Simulation summary

According to rev-vdW-DF2, the reaction CNH* → NH* + C* on N-terminated ε-TaN(10-11) (remark: not checked against measurements) has an energy change of the surface reaction, each species adsorbed on its own of -0.45 eV.
At the transition-state theory on rev-vdW-DF2//r2SCAN+rVV10 level, the reaction acetone → C3H6O(CH3)* (in which the surface's Si-C bond parts, with what it took from the surface in brackets) on model SiOCH: methylated a-SiO2, 2.8 Si-CH3 nm⁻², 1.4 OH nm⁻² (1.45 nm² supercell, gas pressure 10 Pa) (remark: this method missed its lab check on sticking probabilities; one patch of a glass that a learned potential made; the slab may have a lower form; with estimated vibrations) shows a log10[k(250 °C)/s⁻¹] for the adsorbed precursor state reacting of -15.8.
According to harmonic transition-state theory on RPBE//rev-vdW-DF2, the reaction CH2C* → CH2* + C* on Mo/Si-terminated tetragonal MoSi2(110) has a log10 of the rate constant of the forward reaction in s⁻¹ at 200 °C of -7.2, a log10 of the rate constant of the forward reaction in s⁻¹ at 300 °C of -3.6, a log10 of the rate constant of the forward reaction in s⁻¹ at 400 °C of -1.2 and a log10 of the reverse rate coefficient in s⁻¹ per surface site at 300 °C, for unit coverages of the reacting species of 1.0.
According to r2SCAN, the nearest metal to an H on metal at interstitial H (charge -1) in In-Ga-Zn oxide (amorphous, 2:2:1 metal atomic ratio) (remark: such values missed their lab check; a learned potential made the glass; some sites include a lasting rearrangement of the glass; most sites probably have a lower form) has an average absolute value of e²qQ/h (C_Q) for ⁶⁷Zn at 7 such sites occupied by zinc of 21.9 MHz, a ⁶⁷Zn NMR quadrupolar coupling magnitude abs(C_Q), lowest of 7 Zn sites of 10.7 MHz, a highest absolute value of C_Q(⁶⁷Zn) across 7 Zn-occupied sites of 53.8 MHz, a ⁶⁷Zn NQCC (C_Q) magnitude scatter (1σ, N = 7 Zn sites) of 15.1 MHz, a magnitude of the ⁷¹Ga quadrupole coupling constant C_Q, averaged over 10 sites where the metal is Ga of 18.3 MHz and an absolute ⁷¹Ga C_Q (lowest of 10 sites where that metal is Ga) of 10.8 MHz.
According to r2SCAN, the Pt-rich antiphase boundary on (1 1 1) with displacement vector 1/2[1 0 0] in fluorite PtAl2 has a largest interstitial site radius, center to nearest nucleus of 2.56 Å.
At the transition-state theory on r2SCAN+rVV10 level, the reaction C3H9OSi* + H2 → C3H10OSi + H* at a full inhibitor layer of (dimethylamino)trimethylsilane (bound by SiMe3(NMe2) + H* → SiC3H9* + C2H7N; 2.7 per nm²) on native oxide of molybdenum, modeled as amorphous MoO3 with 4.1 OH per nm² (1.46 nm² supercell, gas pressure 10 Pa) (remark: this method missed its lab check on layers' densities and losses; a higher saddle may lie on the way; one patch of a glass that a learned potential made) shows an Arrhenius activation energy for reaction from the adsorbed state (250 °C) of 1.29 eV, a log10 of the prefactor of the reaction from the adsorbed state in s⁻¹ at 250 °C of 11.2, a log10[k(250 °C)/s⁻¹] for the adsorbed precursor state reacting of -1.2, a log10 k_r (reverse reaction, k_r in s⁻¹) at 250 °C of 7.5 and a lg of the reactive collision probability at the surface at 250 °C of -15.7.
According to RPBE//rev-vdW-DF2, CH3C(CH3)NC(CH3)(O)O* → CH3C(CH3)N* + CH3C(O)O* on Cu(111) (remark: not checked against measurements) has an energy change of the surface reaction, each species adsorbed on its own of -1.61 eV.
According to r2SCAN, a-Ga2O3 with interstitial H (two H–Ga bonds (1.62 Å, 1.90 Å), first O neighbour of H at 2.44 Å, defect in the -1 charge state) (remark: a learned potential made the glass; this method's wavenumbers just missed their lab check) has a highest H vibrational frequency in the harmonic approximation of 1711 cm^-1 and a net charge on H by Bader partitioning of -0.45 e.
According to PBEsol on r2SCAN+rVV10 geometries, a shorted capacitor of polar (Pca21) Hf0.5Zr0.5O2 (001) on Ti-ended TiN(111) and under W(110) (8 cation planes thick, ordered alloy, rock-salt TiN and bcc W strained to fit the film, abrupt single-domain model, polarization counted from cubic fluorite) (remark: not checked against measurements; such voltages were far off in lab checks, mostly with the wrong sign) has a built-in voltage (Φ_Bn,top − Φ_Bn,bottom)/q at D = 0 of 0.70 V.
At the HSE06 level, the point defect B(W) in 2H-WSe2 (remark: not checked against measurements) shows a max. stable charge state q of 0.00 e and a lowest stable defect charge state of -2 e.
According to r2SCAN ΔSCF on r2SCAN+rVV10 geometries, a C atom (in C4H10AlO; bonded to 3 H and C; one of 2 alike) of reacted AlMe2(OiPr) (split into C4H10AlO (on Si) and CH3 (on Si)) on bare Si(100), with buckled dimers (p(2×2)) (coverage 0.85 per nm²) (remark: not checked against measurements; other products may be lower) has a ΔE_B(C 1s) vs. C bonded to 3 H and C in AlMe2(OiPr)(g) of 0.13 eV, an initial-state part of the C 1s shift (relative to C bonded to 3 H and C in gaseous AlMe2(OiPr)) of 1.68 eV and a final-state (screening) part of the C 1s shift (relative to C bonded to 3 H and C in gaseous AlMe2(OiPr)) of -1.55 eV.
According to r2SCAN-D4//ωB97X-D3(BJ), the gas-phase reaction MoOF4 + SiCl(OSiH3)3 → MoOClF3 + SiF(OSiH3)3 (second reactant: a molecular model of a chloride; surface modeled: silica) (remark: not checked against measurements) has a ΔH‡(298 K) relative to separated reactants on the singlet surface of 55.8 kJ/mol.